Formula, Symmetry, Functional, Result
Sr2CaGa2P4, P1, HSE, average bond length from Ca to its 6 closest atoms 3.051 Å
ordered Sr0.5Ca1.5GeS4, C2, HSE, average bond length from Ca to its 6 closest atoms 2.885 Å; average bond length from Sr to its 6 closest atoms 2.994 Å